DFT results

At the DFT-PBEsol level, a substitutional Sn impurity at the Bi site in AuBiOS (No. 67) (site fraction 1/8) shows a substitution energy of 0.2 eV.
According to PET-OMat-S (machine-learned potential), the (001) Ca2LaCu4Ga2 surface (No. 12) (16.1 Å thick) has a surface energy of 0.7 J/m2.
At the DFT-HSE06 level, a 2D sheet of Mn2NiO8 (No. 147) (1-layer-thick film) shows a theoretical band gap of 2.1 eV.
At the DFT-HSE06 level, a substitutional Zn impurity at the Al site in ZrPt3Al2 (No. 194) (site fraction 1/12) shows a density of states within about 0.4 eV of the Fermi level of 0.308 states/eV per atom.
At the DFT-HSE06 level, a neutral O vacancy (next to 1 Ta) in Sr2TaO4 (No. 139) (35 atoms/cell) shows a density of states within about 0.4 eV of the Fermi level of 0.211 states/eV per atom.
According to SOGGA11, chalcopyrite ZnGeAs2 (I-42d) has a bulk modulus of 70 GPa.
At the DFT-r2SCAN level, a neutral Ta-on-Ir antisite defect in MgTaIr2 (No. 123) (relative to the pure elements, supercell of 32 atoms) shows a formation energy of 2.3 eV.
At the DFT-r2SCAN level, S substituting for O (site 8 of 9) in Ba2Ru7O18 (P-1) (1 in 18) (remark: doubtful) shows a density of states within about 0.4 eV of the Fermi level of 0.358 states/eV per atom, a spin polarisation near the Fermi level of -18.91 %, a net spin moment of the cell of 2.345 μB and a largest spin moment on one atom of 1.346 μB.
According to rMS-RPBEl, the (11-20) surface of C40 VSi2 (P6422) (9.8 Å film) has a work function of 4.2 eV. In experiments on VSi2 (P6222), the work function is 3.2 eV (298 K).
At the DFT-HSE06 level, CdBiAsO5 (No. 2) shows an onset of strong absorption (10 per μm) of 5.095 eV, a reflectance at 589 nm of 11.18 %, a refractive index at 589 nm of 2.004, an extinction coefficient at 589 nm of 0.000, a refractive index at 193 nm of 2.277 and an extinction coefficient at 193 nm of 1.020.
According to DFT-HSE06, the (0001) surface of Mg2Sc2Ag3 (R-3m) (7.1 Å film) has a density of states within about 0.2 eV of the Fermi level of 0.585 states/eV per atom.
According to DFT-r2SCAN, NbW2Ge2Si4 (No. 107) has a lattice constant a of 3.264 Å, a lattice constant c of 24.20 Å, a density of 9.252 g/cm³, a mean distance to the nearest neighbour of 2.626 Å and a shortest distance between two atoms of 2.578 Å.